DFT results

1. Pd4AuSn in C2/m, -1.5% uniaxial strain along [001]: r²SCAN longest distance from Au to its first shell of neighbours 2.863 Å, mean transverse strain 0.547 %
2. GaAuTe₂ in P1: r²SCAN+D3(BJ) longest distance from Au to its first shell of neighbours 3.594 Å